compound & space group & method & result & measured \\
\hline
GdYPt2Sb2 & R3m & PBEsol & calculated density 10.40 g/cm^3; mean distance to the closest neighbouring atom 2.827 angstrom; lattice parameter a 4.631 angstrom; lattice constant c 22.69 angstrom; ⟨d⟩ from the Sb site to its 4 NNs 2.836 angstrom & - \\
Zr2Se3Te & P-3m1 & r2SCAN+D3(BJ) & calculated density 5.671 g/cm^3; mean distance to the closest neighbouring atom 2.742 angstrom; lattice parameter a 3.819 angstrom; lattice constant c 25.35 angstrom; ⟨d⟩ from the Zr site to its 6 NNs 2.743 angstrom & - \\
GaIn3As4 & Pmm2 & PBEsol & calculated density 5.540 g/cm^3; mean distance to the closest neighbouring atom 2.550 angstrom; lattice parameter a 4.226 angstrom; lattice constant b 8.474 angstrom; lattice constant c 5.975 angstrom; ⟨d⟩ from the In site to its 4 NNs 2.625 angstrom & - \\
ScAlO3 & R-3 & LDA & calculated density 4.098 g/cm^3; mean distance to the closest neighbouring atom 1.902 angstrom; lattice parameter a 4.987 angstrom; lattice constant c 13.54 angstrom; ⟨d⟩ from the Al site to its 6 NNs 1.916 angstrom & ScAlO3 (perovskite, Pnma): density 4.28 g/cm³ \\
CsCl-type RhAl & - & PBEsol & calculated density 8.191 g/cm^3; mean distance to the closest neighbouring atom 2.576 angstrom; lattice parameter a 2.975 angstrom; ⟨d⟩ from the Rh site to its 8 NNs 2.576 angstrom & density 8.1 g/cm³ (X-ray), a = 2.98 Å (CsCl type) \\
Ti4V2CN & P-3m1 & PBEsol & calculated density 5.230 g/cm^3; mean distance to the closest neighbouring atom 2.251 angstrom; lattice parameter a 2.908 angstrom; lattice constant c 13.85 angstrom; ⟨d⟩ from the V site to its 12 NNs 2.856 angstrom & - \\
BaTaO3 & Pm-3m & PBE & calculated density 8.654 g/cm^3; mean distance to the closest neighbouring atom 2.234 angstrom; lattice parameter a 4.127 angstrom; ⟨d⟩ from the Ta site to its 6 NNs 2.063 angstrom & - \\
Li2Ge2O5 & Ccc2 & PBEsol & calculated density 3.496 g/cm^3; mean distance to the closest neighbouring atom 1.780 angstrom; lattice parameter a 5.968 angstrom; lattice constant b 15.33 angstrom; lattice constant c 4.967 angstrom; ⟨d⟩ from the Ge site to its 4 NNs 1.761 angstrom & - \\
Sc4InN5 & I4/m & PBEsol & calculated density 5.303 g/cm^3; mean distance to the closest neighbouring atom 2.188 angstrom; lattice parameter a 7.129 angstrom; lattice constant c 4.494 angstrom; ⟨d⟩ from the In site to its 6 NNs 2.307 angstrom & - \\
GeSSe & P-3m1 & PBE+D3(BJ) & calculated density 4.891 g/cm^3; mean distance to the closest neighbouring atom 2.493 angstrom; lattice parameter a 3.499 angstrom; lattice constant c 11.77 angstrom; ⟨d⟩ from the Ge site to its 6 NNs 2.493 angstrom & GeSSe (α): density 4 g/cm³ \\
LiInPCl & R3m & PBE+D3(BJ) & calculated density 3.521 g/cm^3; mean distance to the closest neighbouring atom 2.472 angstrom; lattice parameter a 4.029 angstrom; lattice constant c 18.94 angstrom; ⟨d⟩ from the Cl site to its 3 NNs 2.469 angstrom & - \\
Pb3Si3WO12 & R3 & PBEsol & calculated density 5.767 g/cm^3; mean distance to the closest neighbouring atom 1.782 angstrom; lattice parameter a 11.32 angstrom; lattice constant c 8.425 angstrom; ⟨d⟩ from the Si site to its 4 NNs 1.644 angstrom & - \\